non-crystalline InGaZnO<sub>4</sub>, hydroxyl's O at interstitial H (charge -1; with two electrons trapped on metals)
functional: LAK on r2SCAN geometries
remark: such values missed their lab check; a learned potential made the glass; some sites may ionize in a larger cell; some sites aren't minima in HSE06; most sites include a lasting rearrangement of the glass; most sites are probably less stable than at charge +1
unsigned ¹⁷O QCC (C_Q), avg. of the 14 O(1 In, 2 Zn) sites: 5.86 MHz

amorphous ternary oxide containing indium and zinc in a mole ratio of 1 to 2, O atom (of those within 4 Å) whose 1s level changes most at an O vacancy (charge +2)
functional: HSE06 on r2SCAN geometries
remark: such values missed their lab check; a learned potential made the glass; some sites aren't minima in HSE06; some sites include a lasting rearrangement of the glass
mean abs(C_Q) of ¹⁷O over 8 sites: 3.66 MHz
minimum magnitude of the ¹⁷O quadrupolar coupling constant C_Q over 8 sites: 1.57 MHz
maximum magnitude of the ¹⁷O quadrupolar coupling constant C_Q over 8 sites: 5.77 MHz
variability (1 SD) in the magnitude of the ¹⁷O QCC (C_Q) across 8 sites: 1.41 MHz

non-crystalline In<sub>2</sub>O<sub>3</sub>, O atom (of those within 4 Å) whose 1s level changes most at interstitial H (charge -1)
functional: r2SCAN
remark: such values missed their lab check; a learned potential made the glass; some sites include a lasting rearrangement of the glass; most sites probably have a lower form
mean abs(C_Q) of ¹⁷O over 16 sites: 3.23 MHz
minimum magnitude of the ¹⁷O quadrupolar coupling constant C_Q over 16 sites: 1.53 MHz
maximum magnitude of the ¹⁷O quadrupolar coupling constant C_Q over 16 sites: 4.80 MHz
variability (1 SD) in the magnitude of the ¹⁷O QCC (C_Q) across 16 sites: 1.12 MHz
size of the quadrupole coupling C_Q of ¹⁷O (mean over the 6 sites where it's bonded to 3 In): 4.43 MHz
size of the quadrupole coupling C_Q of ¹⁷O (mean over the 10 sites where it's bonded to 4 In): 2.51 MHz

amorphous indium gallium zinc oxide with an atomic ratio of In:Ga:Zn = 1:3:2, hydroxyl's O at interstitial H (charge +1)
functional: r2SCAN
remark: such values missed their lab check; a learned potential made the glass
unsigned ¹⁷O QCC (C_Q), avg. of the 3 O(1 In, 2 Zn) sites: 5.13 MHz

amorphous indium gallium zinc oxide with an atomic ratio of In:Ga:Zn = 2:1:2, hydroxyl's O at interstitial H (charge -1; with two electrons trapped on metals)
functional: LAK on r2SCAN geometries
remark: such values missed their lab check; a learned potential made the glass; most sites may ionize in a larger cell; some sites aren't minima in HSE06; most sites include a lasting rearrangement of the glass; most sites are probably less stable than at charge +1
mean abs(C_Q) of ¹⁷O over 16 sites: 5.55 MHz
minimum magnitude of the ¹⁷O quadrupolar coupling constant C_Q over 16 sites: 3.89 MHz
maximum magnitude of the ¹⁷O quadrupolar coupling constant C_Q over 16 sites: 7.31 MHz
variability (1 SD) in the magnitude of the ¹⁷O QCC (C_Q) across 16 sites: 1.12 MHz
unsigned ¹⁷O QCC (C_Q), avg. of the 3 O(2 In, 1 Zn) sites: 5.49 MHz
unsigned ¹⁷O QCC (C_Q), avg. of the 3 O(1 In, 1 Zn) sites: 5.72 MHz

amorphous indium gallium zinc oxide with an atomic ratio of In:Ga:Zn = 1:2:1, O atom (of those within 4 Å) whose 1s level changes most at an O vacancy holding two H (charge 0)
functional: r2SCAN
remark: such values missed their lab check; a learned potential made the glass; some sites include a lasting rearrangement of the glass
mean abs(C_Q) of ¹⁷O over 4 sites: 3.44 MHz
minimum magnitude of the ¹⁷O quadrupolar coupling constant C_Q over 4 sites: 1.95 MHz
maximum magnitude of the ¹⁷O quadrupolar coupling constant C_Q over 4 sites: 5.06 MHz
variability (1 SD) in the magnitude of the ¹⁷O QCC (C_Q) across 4 sites: 1.32 MHz

amorphous In-Ga oxide (In:Ga = 1:1), O atom (of those within 4 Å) whose 1s level changes most at an O vacancy holding one H (charge +1)
functional: r2SCAN
remark: such values missed their lab check; a learned potential made the glass; some sites include a lasting rearrangement of the glass
mean abs(C_Q) of ¹⁷O over 12 sites: 3.91 MHz
minimum magnitude of the ¹⁷O quadrupolar coupling constant C_Q over 12 sites: 1.57 MHz
maximum magnitude of the ¹⁷O quadrupolar coupling constant C_Q over 12 sites: 6.05 MHz
variability (1 SD) in the magnitude of the ¹⁷O QCC (C_Q) across 12 sites: 1.58 MHz

amorphous ternary oxide containing indium and zinc in a mole ratio of 1 to 5, hydroxyl's O at interstitial H (charge +1)
functional: r2SCAN
remark: such values missed their lab check; a learned potential made the glass; most sites include a lasting rearrangement of the glass
mean abs(C_Q) of ¹⁷O over 8 sites: 5.75 MHz
minimum magnitude of the ¹⁷O quadrupolar coupling constant C_Q over 8 sites: 3.23 MHz
maximum magnitude of the ¹⁷O quadrupolar coupling constant C_Q over 8 sites: 6.87 MHz
variability (1 SD) in the magnitude of the ¹⁷O QCC (C_Q) across 8 sites: 1.23 MHz

amorphous indium gallium zinc oxide with an atomic ratio of In:Ga:Zn = 2:2:1, hydroxyl's O at interstitial H (charge -1; with two electrons trapped on metals)
functional: r2SCAN
remark: such values missed their lab check; a learned potential made the glass; some sites may ionize in a larger cell; some sites aren't minima in HSE06; some sites include a lasting rearrangement of the glass; most sites are probably less stable than at charge +1
unsigned ¹⁷O QCC (C_Q), avg. of the 5 O(2 In, 1 Zn) sites: 4.94 MHz
size of the quadrupole coupling C_Q of ¹⁷O (mean over the 6 sites where it's bonded to 3 In): 4.90 MHz
unsigned ¹⁷O QCC (C_Q), avg. of the 4 O(1 In, 1 Ga) sites: 6.23 MHz
size of the quadrupole coupling C_Q of ¹⁷O (mean over the 4 sites where it's bonded to 1 In, 1 Ga and 1 Zn): 5.29 MHz

amorphous indium gallium zinc oxide with an atomic ratio of In:Ga:Zn = 3:1:1, O atom (of those within 4 Å) whose 1s level changes most at an O vacancy (charge +2)
functional: LAK on r2SCAN geometries
remark: such values missed their lab check; a learned potential made the glass; some sites aren't minima in HSE06; some sites include a lasting rearrangement of the glass
mean abs(C_Q) of ¹⁷O over 16 sites: 3.67 MHz
minimum magnitude of the ¹⁷O quadrupolar coupling constant C_Q over 16 sites: 1.23 MHz
maximum magnitude of the ¹⁷O quadrupolar coupling constant C_Q over 16 sites: 6.33 MHz
variability (1 SD) in the magnitude of the ¹⁷O QCC (C_Q) across 16 sites: 1.46 MHz
unsigned ¹⁷O QCC (C_Q), avg. of the 3 O(2 In, 1 Ga) sites: 5.21 MHz
size of the quadrupole coupling C_Q of ¹⁷O (mean over the 3 sites where it's bonded to 3 In): 5.20 MHz

amorphous In-Ga oxide (In:Ga = 3:1), hydroxyl's O at interstitial H (charge +1)
functional: HSE06 on r2SCAN geometries
remark: such values missed their lab check; a learned potential made the glass; some sites aren't minima in HSE06; some sites include a lasting rearrangement of the glass
mean abs(C_Q) of ¹⁷O over 16 sites: 5.23 MHz
minimum magnitude of the ¹⁷O quadrupolar coupling constant C_Q over 16 sites: 3.69 MHz
maximum magnitude of the ¹⁷O quadrupolar coupling constant C_Q over 16 sites: 6.86 MHz
variability (1 SD) in the magnitude of the ¹⁷O QCC (C_Q) across 16 sites: 1.05 MHz
unsigned ¹⁷O QCC (C_Q), avg. of the 4 O(2 In, 1 Ga) sites: 4.78 MHz
size of the quadrupole coupling C_Q of ¹⁷O (mean over the 9 sites where it's bonded to 3 In): 4.98 MHz

amorphous indium gallium zinc oxide with an atomic ratio of In:Ga:Zn = 2:1:3, hydroxyl's O at interstitial H (charge -1; with two electrons trapped on metals)
functional: HSE06 on r2SCAN geometries
remark: such values missed their lab check; a learned potential made the glass; most sites may ionize in a larger cell; most sites include a lasting rearrangement of the glass; most sites are probably less stable than at charge +1
mean abs(C_Q) of ¹⁷O over 8 sites: 4.32 MHz
minimum magnitude of the ¹⁷O quadrupolar coupling constant C_Q over 8 sites: 1.45 MHz
maximum magnitude of the ¹⁷O quadrupolar coupling constant C_Q over 8 sites: 6.64 MHz
variability (1 SD) in the magnitude of the ¹⁷O QCC (C_Q) across 8 sites: 1.90 MHz

amorphous In-Ga-Zn oxide (In:Ga:Zn = 3:2:1), hydroxyl's O at interstitial H (charge +1)
functional: LAK on r2SCAN geometries
remark: such values missed their lab check; a learned potential made the glass; some sites include a lasting rearrangement of the glass
mean abs(C_Q) of ¹⁷O over 8 sites: 5.85 MHz
minimum magnitude of the ¹⁷O quadrupolar coupling constant C_Q over 8 sites: 5.06 MHz
maximum magnitude of the ¹⁷O quadrupolar coupling constant C_Q over 8 sites: 6.81 MHz
variability (1 SD) in the magnitude of the ¹⁷O QCC (C_Q) across 8 sites: 0.69 MHz

amorphous indium gallium zinc oxide with an atomic ratio of In:Ga:Zn = 1:1:2, hydroxyl's O at interstitial H (charge -1; with two electrons trapped on metals)
functional: HSE06 on r2SCAN geometries
remark: such values missed their lab check; a learned potential made the glass; some sites may ionize in a larger cell; some sites aren't minima in HSE06; most sites include a lasting rearrangement of the glass; most sites are probably less stable than at charge +1
mean abs(C_Q) of ¹⁷O over 21 sites: 5.57 MHz
minimum magnitude of the ¹⁷O quadrupolar coupling constant C_Q over 21 sites: 2.81 MHz
maximum magnitude of the ¹⁷O quadrupolar coupling constant C_Q over 21 sites: 7.26 MHz
variability (1 SD) in the magnitude of the ¹⁷O QCC (C_Q) across 21 sites: 1.08 MHz
size of the quadrupole coupling C_Q of ¹⁷O (mean over the 4 sites where it's bonded to 1 In, 1 Ga and 1 Zn): 5.02 MHz
unsigned ¹⁷O QCC (C_Q), avg. of the 9 O(1 In, 2 Zn) sites: 5.57 MHz

amorphous ternary oxide containing indium and gallium in a mole ratio of 1 to 2, hydroxyl's O at interstitial H (charge +1)
functional: LAK on r2SCAN geometries
remark: such values missed their lab check; a learned potential made the glass; some sites include a lasting rearrangement of the glass
mean abs(C_Q) of ¹⁷O over 8 sites: 5.56 MHz
minimum magnitude of the ¹⁷O quadrupolar coupling constant C_Q over 8 sites: 4.17 MHz
maximum magnitude of the ¹⁷O quadrupolar coupling constant C_Q over 8 sites: 6.47 MHz
variability (1 SD) in the magnitude of the ¹⁷O QCC (C_Q) across 8 sites: 0.89 MHz

amorphous indium gallium zinc oxide with an atomic ratio of In:Ga:Zn = 1:3:6, O atom (of those within 4 Å) whose 1s level changes most at an O vacancy holding one H (charge +1)
functional: LAK on r2SCAN geometries
remark: such values missed their lab check; a learned potential made the glass; some sites include a lasting rearrangement of the glass
mean abs(C_Q) of ¹⁷O over 12 sites: 3.74 MHz
minimum magnitude of the ¹⁷O quadrupolar coupling constant C_Q over 12 sites: 1.73 MHz
maximum magnitude of the ¹⁷O quadrupolar coupling constant C_Q over 12 sites: 5.43 MHz
variability (1 SD) in the magnitude of the ¹⁷O QCC (C_Q) across 12 sites: 1.21 MHz